First-principles data

Zn$_5$CoO$_6$ (P3m1) was studied in GGA-PBE, where its net spin moment equals 0.25 μ_B/atom.

rutile MoO2 (P42/mnm) (at 5 GPa, started as P-421m) was studied in LDA, where its net spin moment equals 0.41 μ_B/atom.